Computed values

(100)-oriented SrRhPb surface (Pnma, no. 62) by DFT (r2SCAN) → specific surface energy 0.83 J m-2
(10-13)-oriented SrCd2Sb2 surface (P-3m1, no. 164) by r²SCAN+rVV10 → specific surface energy 0.64 J m-2
Ca6MoO8 (Fm-3m), (101) surface by r²SCAN+U+rVV10 → specific surface energy 1.54 J m-2
(331)-oriented rock-salt GaN surface (Fm-3m, no. 225) by DFT (r2SCAN) → specific surface energy 1.10 J m-2
(11-21)-oriented CaPd2Cu3 surface (P6/mmm, no. 191) by DFT (r2SCAN) → specific surface energy 1.36 J m-2
LaPdSn (P63/mmc), (10-13) surface by DFT (r2SCAN) → specific surface energy 0.85 J m-2
(110)-oriented ZrNi4Zn surface (F-43m, no. 216), no spin by RPBE → specific surface energy 1.80 J m-2
(100)-oriented Cu4Al4MoO4(SO4)7 surface (Cm, no. 8) by DFT (r2SCAN) → specific surface energy 0.38 J m-2
Fe13Ni3 (Amm2), (131) surface by DFT (r2SCAN) → specific surface energy 2.59 J m-2
Zn2GeSe4 (I-4), (001) surface, another cut by DFT (r2SCAN) → specific surface energy 0.63 J m-2
(001)-oriented CoZr15O32 surface (P1, no. 1) by DFT (r2SCAN) → specific surface energy 1.30 J m-2
(110)-oriented Hg3BeTe4 surface (I-42m, no. 121) by r²SCAN+rVV10 → specific surface energy 0.32 J m-2